Calculated properties

## pentatitanium trisilicide (Ti5Si3) [P63/mcm], lanthanum at the titanium position, energetically preferred site among the inequivalent ones
r²SCAN results
remark: not checked against measurements
solution energy (against bulk La and bulk Ti): 2.52 eV

## Pca2₁ Hf0.5Zr0.5O2 with Al on 3.12% and P on 3.12% of the cation sites, at zero stress, single quasirandom Hf15Zr15AlPO64 supercell without domain walls, tensor axes: 1 long axis, 3 along P (P = 0 in fluorite)
HSE06 results
remark: not checked against measurements
elastic constant C11: 274 GPa
elastic constant C22: 368 GPa
elastic constant C33: 379 GPa
elastic constant C23: 120 GPa
elastic constant C13: 79 GPa
elastic constant C12: 101 GPa

## thermal Cu ALD on Cu(111) using Cu(P(CH3)3)Cp followed by (CH3)3CNH2, doses: 10 Pa for 2 s then 100 Pa for 10 s, with 5 s purges
a mean-field microkinetic model on r2SCAN+rVV10//rev-vdW-DF2 (worse than guessing on published processes) results
remark: this model missed its lab check; the precursor already loosens a ligand as it lands; the model has no sink for the precursor's carbon, so any that stays limits growth; no growth of Cu, with solid C favoured; that may be false, as this functional puts deposition too far uphill
net Cu growth per cycle (200 °C): 0.00 atoms/nm²
net Cu growth per cycle (300 °C): 0.0090 atoms/nm²
net Cu growth per cycle (400 °C): 0.016 atoms/nm²

## SnF4(001), reaction Sn* + 4 F* + Hdmae(g) → Sn vacancy + SnF3(dmae)(g) + HF(g) (dmae = 2-dimethylaminoethoxide) at a top Sn atom (originally bonded to 6 F), A = 1.65 nm² per surface cell
rev-vdW-DF2//r2SCAN+rVV10 results
remark: r2SCAN+rVV10 missed its lab check on which materials etch
overall reaction energy per atom removed: 2.50 eV

## the reaction Ru(hfac)2(CO)2* → Ru(hfac)2(CO)* + CO* on Ru(0001) precovered with 23.9 B per nm², 1.59 nm² cell, hfac: hexafluoroacetylacetonate
harmonic transition-state theory on r2SCAN+rVV10//rev-vdW-DF2 results
remark: the same calculation in rev-vdW-DF2 missed its lab check on clean surfaces' barriers; the barrier may be too high, as the path starts above the reactants' lowest state; the search may have missed a lower arrangement of the layer; may be too fast, as any rise to the separated fragments isn't counted
log10 of the forward rate constant in s⁻¹ (200 °C): -3.4
log10 of the forward rate constant in s⁻¹ (300 °C): -0.5
log10 of the forward rate constant in s⁻¹ (400 °C): 1.5
log10 of the reaction probability per collision from the gas (300 °C): -9.0

## isolated Ni adatom on Al(111) under 1.5% biaxial tensile strain
r2SCAN+rVV10 results
distance to the nearest Al atom (at its lowest site): 2.22 Å
height above the clean surface's outermost atom (at its lowest site): 1.32 Å
Bader charge (at its lowest site): -1.95 e
magnitude of its Hirshfeld spin moment (at its lowest site): 0.00 μB
energy in the hcp hollow less that in the fcc hollow: -0.032 eV

## the gas-phase protolysis NbF5 + CH3CH2OH → Nb(CH3CH2O)F4 + HF
PW6B95-D3(BJ)//ωB97X-D3(BJ) results
remark: the same calculation in ωB97M-V missed its lab check on transition metals' reaction enthalpies
reaction enthalpy at 298 K: -2.7 kJ/mol

## alpha-quartz germanium dioxide [P3121], complex of nitrogen at the oxygen position and nitrogen at the oxygen position, ground-state structure at each charge state q
HSE06 results
remark: the supercell may bias an open shell's anisotropy; not checked against measurements
change in formation energy at a hydrostatic volume change of -1.5% (charge +1, Fermi level at the valence band top): -86 meV
change in formation energy at a hydrostatic volume change of +1.5% (charge +1, Fermi level at the valence band top): 90 meV
change in formation energy at -2% biaxial strain in the (001) plane (charge +1, Fermi level at the valence band top): -227 meV
change in formation energy at +2% biaxial strain in the (001) plane (charge +1, Fermi level at the valence band top): 264 meV
change in formation energy at -1% strain under uniaxial stress along [100] in the most favourable orientation (charge +1, Fermi level at the valence band top): -114 meV
change in formation energy at +1% strain under uniaxial stress along [100] in the most favourable orientation (charge +1, Fermi level at the valence band top): -12 meV

## α-cristobalite SiO2(101) with a single-silanol surface concentration of 4.9 × 10¹⁴ cm⁻², reaction O-SiH2(NHtBu)* + HCOOH → O-SiH2(O2CH)* + tBuNH2 (co-reactant's ligand exchange; following O-H* + SiH2(NHtBu)2 → O-SiH2(NHtBu)* + tBuNH2; the grafted Si is bonded to one O of the surface), lateral cell size 1.63 nm²
r2SCAN+rVV10 results
remark: not checked against measurements; the by-product is still bonded
reaction energy (from the separated reactants to the adsorbed products, before desorption): -0.43 eV
desorption energy of the gaseous product: 0.45 eV

## hydroxylated (0001) surface of hexagonal La2O3 with 10.0 OH groups per nm², N atom (in C4H13HfN2O; bonded to 2 C and Hf; accepting an H bond from O; one of 2 alike) of the adsorbed product of the step O-Hf(NMe2)3* + H2O → O-Hf(NMe2)2(OH)* + HNMe2 (earlier: Hf(NMe2)4 binds at O-H and loses NMe2 as HNMe2), 0.83 nm⁻² coverage
PBEsol ΔSCF on r2SCAN+rVV10 geometries results
remark: its lab check passed, but had no case like this; one of several forms of this termination; the surface is metastable, as it has a lower form; the product may have lower forms; a little less sure, as it converged slowly
core-level N 1s binding energy (from the vacuum level of the adsorbate-free surface, calibrated to one measured line): 401.07 eV

## a single Mn adatom at an A step (with a square microfacet) of Au(111)
transition-state theory on PBEsol with r2SCAN+rVV10's prefactor results
remark: the same calculation in r2SCAN+rVV10 missed its lab check on barriers; only a scale, as the barrier is under 3 kT
rate per path of hopping on the terrace (100 °C): 9e+10 s⁻¹
rate per path of hopping on the terrace (250 °C): 2e+11 s⁻¹
rate per path of hopping on the terrace (400 °C): 3.2e+11 s⁻¹

## H interstitial in an amorphous In-Ge mixed oxide (In:Ge = 5:1 by moles of metal), site-averaged value
HSE06 results
remark: a learned potential made the glass; not checked against measurements; in r2SCAN it would probably ionise first at some sites
lowest single-hop barrier (charge -1, H moves among the metals): 0.80 eV

## cassiterite (tin dioxide), ruthenium at the tin position, charge +1, spin 3/2, about D2h symmetry, nucleus: O with 1 Ru at 1.98 Å and 2 Sn at 2.11 Å, 1.98 Å from the atom with the most spin, mean of 2 alike
HSE06 results
net p spin on the atom (in its PAW sphere): 0.063 electrons

## Si0.5Ge0.5(100) with Si–OH and Ge–H on every dimer, alternating sides along the dimer row, Al atom (in C4H10Al; bonded to 2 C, and to O of the surface) of reacted AlEt3 (split into C4H11AlO (with OH from the slab, with no bond to the surface) and C2H5 (on Si)), 0.82 nm⁻² coverage
HSE06 ΔSCF on r2SCAN+rVV10 geometries results
remark: its lab check passed, but had no case like this; one random arrangement of the alloy; its calibration, in a metal, may not carry over; other products may be lower
core-level Al 2p3/2 binding energy (from the vacuum level of the adsorbate-free surface, calibrated to one measured line): 78.50 eV

## bare m-HfO2(001) surface, surface Hf atom (bonded to 5 O, and to O of the adsorbate; 0.8 Å below the adsorbate-free surface's top heavy atom) beside intact adsorbed N2O, 0.95 nm⁻² coverage
r2SCAN ΔSCF on r2SCAN+rVV10 geometries results
remark: its lab check passed, but had no case like this; the surface is metastable, as it has a lower form; its calibration, in a metal, may not carry over; less sure for a transition metal in a compound
core-level Hf 4f7/2 binding energy (from the vacuum level of the adsorbate-free surface, calibrated to one measured line): 22.18 eV

## amorphous In-Ga-Zn oxide (In:Ga:Zn = 10:1:1), In atom (with a share of the trapped electrons; neighbours O at 2.08, 2.11, 2.14 and 2.30 Å; nearest metal In at 2.86 Å; 1.54 Å from the defect) at an O vacancy (charge 0; the missing O was bonded to 4 In; nearest metals In at 1.5 Å, In at 1.9 Å, In at 2.4 Å, In at 2.6 Å and In at 3.7 Å)
r²SCAN results
remark: not checked against measurements; a learned potential made the glass; includes a lasting rearrangement of the glass; with the core hole its sign may differ
initial-state In 1s binding-energy shift (relative to its element's mean in the defect-free film): 0.13 eV
initial-state In 1s binding-energy shift (relative to the same atom without the defect): 0.55 eV